Formula; Space group; Method; Crystallographic density Dx [g/cm3]; Energy relative to competing phases [meV atom⁻¹]; Cohesive energy [eV atom⁻¹]; Density of states at the Fermi energy [per eV per atom]
LaPd4B; P6/mmm; DFT-r2SCAN; 9.62; -15; 5.09; 0.30